First-principles data

| Compound | Symmetry | Case | Theory | Result |
|---|---|---|---|---|
| Hf3Pt2Se10 | C2/m | - | HSE06+D3 | unit-cell edge length a 14.17 Å; b 3.714 Å; lattice parameter c 13.92 Å; ρ_calc 7.774 g/cm^3; average distance from each atom to its closest neighbor 2.573 Å; angle between the a and c axes of the conventional cell 90.22 ° |
| KTiS₂ | R3m | - | r²SCAN | unit-cell edge length a 3.586 Å; lattice parameter c 22.17 Å; ρ_calc 3.048 g/cm^3; average distance from each atom to its closest neighbor 2.637 Å; minimum distance between any two atoms 2.495 Å |
| La₂Pt₄InSi₃ | C222 | - | r²SCAN | unit-cell edge length a 6.125 Å; b 6.158 Å; lattice parameter c 10.25 Å |
| YSc2In3N6 | Pmmm | P substituting for N (next to 2 In and 4 Sc), 1 in 12 | r²SCAN | unit-cell edge length a 3.343 Å; b 4.727 Å; lattice parameter c 10.06 Å; average distance from the dopant site to its 6 nearest neighbors 2.506 Å; change in average atomic volume 5.246 % |
| LaLuO₃ | P6₃/mmc | - | r²SCAN | unit-cell edge length a 3.811 Å; lattice parameter c 12.87 Å |
| ordered K₀.₅Na₀.₅AgI₂ | I222 | - | r²SCAN | unit-cell edge length a 7.987 Å; b 8.511 Å; lattice parameter c 9.013 Å; ρ_calc 4.258 g/cm^3; average distance from each atom to its closest neighbor 2.846 Å; mean Na–neighbor distance (4 nearest neighbors) 3.071 Å |
| TiMo₃S₂Se₆ | P3m1 | - | r2SCAN+rVV10 | unit-cell edge length a 3.310 Å; lattice parameter c 25.68 Å |
| B₅P₂AsSb₂ | Imm2 | - | r²SCAN | unit-cell edge length a 3.433 Å; b 3.435 Å; lattice parameter c 24.52 Å |
| CaLa2CoBi | P2/m | Ba substituting for La, 1 in 12 | r²SCAN | unit-cell edge length a 5.107 Å; b 5.179 Å; lattice parameter c 5.591 Å; average distance from the dopant site to its 2 nearest neighbors 2.866 Å; change in average atomic volume 1.397 % |
| MgCe2Si2 | P4/mbm | Zn substituting for Mg, 1 in 6 | GGA-PBEsol | unit-cell edge length a 7.172 Å; lattice parameter c 4.274 Å; average distance from the dopant site to its 4 nearest neighbors 2.873 Å; change in average atomic volume -1.011 % |
| MgCu₂O₃ | Pmmn | Ag_Cu defect, 1 of 16 replaced | r²SCAN | unit-cell edge length a 4.044 Å; b 9.402 Å; lattice parameter c 3.185 Å; average distance from the dopant site to its 4 nearest neighbors 2.175 Å; change in average atomic volume 1.318 % |
| CdGePAs | C2 | - | r²SCAN | unit-cell edge length a 8.292 Å; b 11.07 Å; lattice parameter c 5.822 Å |
| ordered SnSe₁.₅Te₀.₅ | Pm | Al_Sn defect (next to 5 Se and 1 Te), 1 of 8 replaced | r2SCAN+D3(BJ) | unit-cell edge length a 6.453 Å; b 3.795 Å; lattice parameter c 6.734 Å; average distance from the dopant site to its 6 nearest neighbors 2.635 Å; change in average atomic volume -1.649 % |
| Pt₃Cu₁₇AuZn₃ | C2 | - | r²SCAN | unit-cell edge length a 9.998 Å; b 8.962 Å; lattice parameter c 6.769 Å |
| Ti₂NbSb | P4/mmm | - | r²SCAN | unit-cell edge length a 3.481 Å; lattice parameter c 5.977 Å; ρ_calc 7.118 g/cm^3; average distance from each atom to its closest neighbor 2.870 Å; mean Ti–neighbor distance (10 nearest neighbors) 2.901 Å |
| A15 Nb₃Al | - | Rh_Nb defect, 1 of 24 replaced | r²SCAN | unit-cell edge length a 5.164 Å; average distance from the dopant site to its 14 nearest neighbors 2.990 Å; change in average atomic volume -1.065 % |